Simulation summary

compound; space group; case; method; remark; result
Tl₃NSeS₂; Cm; -; r2SCAN meta-GGA; -; hole conductivity effective mass (directional harmonic mean) 0.936 m₀
ZrO₂; P4₂/nmc; -; DFT (PBEsol); doubtful; hole conductivity effective mass (directional harmonic mean) 1.474 m₀
YNbO4; P21; -; DFT (PBEsol); -; hole conductivity effective mass (directional harmonic mean) 1.944 m₀
ordered Hf₀.₅Ti₀.₅S₂; P2/m; two-dimensional crystal, 1 monolayer; DFT-LDA; -; hole conductivity effective mass (directional harmonic mean) 0.173 m₀
ordered Mg₀.₅Zn₀.₅HfO₃; R3; -; DFT (PBE); doubtful; hole conductivity effective mass (directional harmonic mean) 1.477 m₀
GaAl4P5; I-4; -; DFT (PBE); -; hole conductivity effective mass (directional harmonic mean) 0.326 m₀
ScTaO₄; I-4m2; -; DFT (PBE); doubtful; hole conductivity effective mass (directional harmonic mean) 1.787 m₀
CuAg₂TaS₂Te₂; Cmm2; -; DFT (PBE); -; "hole conductivity effective mass (directional harmonic mean) 0.565 m₀; excess enthalpy over a mechanical mixture of Cmm2 Cu₃TaS₂Te₂ and Cmm2 Ag₃TaS₂Te₂ -7.586 meV per atom"
As₂Te₃; C2/m; two-dimensional crystal, 1 monolayer; PBEsol+D3; -; hole conductivity effective mass (directional harmonic mean) 0.290 m₀
ordered Al₀.₇₅In₀.₂₅P₀.₅As₀.₂₅Sb₀.₂₅; Pm; -; DFT (PBEsol); -; "hole conductivity effective mass (directional harmonic mean) 0.213 m₀; ω_max(Γ) of the simulation cell 416.8 1/cm; excess enthalpy over a mechanical mixture of Pm In₄P₂AsSb and Pm Al₄P₂AsSb 8.131 meV per atom"
GaAl₅Sb₅As; Pm; -; DFT (PBEsol); -; "hole conductivity effective mass (directional harmonic mean) 0.139 m₀; excess enthalpy over a mechanical mixture of Pm GaAl₅Sb₆ and Pm GaAl₅As₆ 18.97 meV per atom"
ordered Sc₀.₇₅Ga₀.₂₅N; C2/m; -; DFT (PBEsol); doubtful: it relaxed to a cell whose proportions differ from the given one's by over 8%; hole conductivity effective mass (directional harmonic mean) 0.459 m₀
ordered YSc₁.₅In₁.₅N₄; Cmm2; -; DFT (PBE); -; "hole conductivity effective mass (directional harmonic mean) 0.492 m₀; G_VRH 104.5 GPa; E_VRH 259.5 GPa"
CsRbPtI₆; F-43m; -; BLYP; doubtful; hole conductivity effective mass (directional harmonic mean) 0.963 m₀
CdCl₂; P-4m2; two-dimensional crystal, 3 layers thick; r²SCAN+rVV10; -; hole conductivity effective mass (directional harmonic mean) 1.226 m₀
ZnSnO₃; C2/m; -; DFT (PBE); doubtful; hole conductivity effective mass (directional harmonic mean) 3.040 m₀
2H-SnS2; P-3m1; sheet, 1 layer; PBE+D3(BJ); -; hole conductivity effective mass (directional harmonic mean) 0.478 m₀
PbSe; Cmcm; two-dimensional crystal, 1 monolayer; optB88-vdW; -; hole conductivity effective mass (directional harmonic mean) 0.149 m₀
Ba₄SnPbO₈; Cmmm; -; DFT (PBE); doubtful; hole conductivity effective mass (directional harmonic mean) 1.783 m₀
ordered NaTa₀.₅Nb₀.₅O₃; C2; -; DFT (PBEsol); -; hole conductivity effective mass (directional harmonic mean) 2.463 m₀
InAlGa2O6; R3; -; DFT (PBE); doubtful; hole conductivity effective mass (directional harmonic mean) 1.628 m₀
ordered Sn₀.₂₅Si₀.₅Ge₀.₂₅O₂; Pm; -; revTPSS; -; hole conductivity effective mass (directional harmonic mean) 1.405 m₀
ordered Mg₀.₅Zn₀.₅Al₂Se₄; F-43m; -; DFT (PBEsol); -; "hole conductivity effective mass (directional harmonic mean) 0.561 m₀; G_VRH 31.01 GPa; E_VRH 81.16 GPa; ω_max(Γ) of the simulation cell 375.9 1/cm; excess enthalpy over a mechanical mixture of Fd-3m ZnAl₂Se₄ and Fd-3m MgAl₂Se₄ 2.624 meV per atom; Poisson's ratio (Hill) 0.309"
Cs6OBrCl3; R-3c; -; DFT (PBE); -; hole conductivity effective mass (directional harmonic mean) 5.270 m₀